DFT results

According to r2SCAN+rVV10, the reaction Al-O + NH3 → Al-NH2 + H-O of one molecule with one Al-O bond in Al3O3N with an amorphous structure (at one 1.98 Å bond picked for a low transition state, with the attacked Al bonded to 4 O and 1 N, and the leaving O to 3 Al at angles of 89° and 138° to the bond, at the transition state) (remark: a learned potential made the glass; other bonds change too; the attacked bond doesn't fully break; a higher saddle may lie on the way) has a partial charge of the attacked aluminum from Bader analysis of 2.48 e, a q_Bader(leaving O) of -1.56 e, a Bader charge on the N atom of the molecule of -1.69 e and an AIM charge on the hydrogen atom being transferred of 0.59 e. At the r2SCAN+rVV10 level, the reaction Al-N + CH3OH → Al-OCH3 + H-N of one molecule with one Al-N bond in AlN with an amorphous structure (at one 1.9 Å bond picked for a low transition state, with the attacked Al bonded to 4 N, and the leaving N to 5 Al at angles of 85°, 96°, 104° and 133° to the bond, before the molecule comes) (remark: a learned potential made the glass) shows a partial charge of the attacked aluminum from Bader analysis of 2.41 e and a q_Bader(leaving N) of -2.46 e. According to r2SCAN+rVV10, the reaction Al-O + HF → Al-F + H-O of one molecule with one Al-O bond in MgAl2O4 with an amorphous structure (at one 1.75 Å bond picked for a low product, with the attacked Al bonded to 4 O, and the leaving O to 2 Al and 1 Mg at angles of 96° and 132° to the bond, in the product) (remark: a learned potential made the glass; other bonds change too; the molecule falls apart with no barrier; the attacked bond doesn't fully break) has a partial charge of the attacked aluminum from Bader analysis of 2.50 e, a q_Bader(leaving O) of -1.53 e, a Bader charge on the F atom of the molecule of -0.91 e and an AIM charge on the hydrogen atom being transferred of 0.65 e.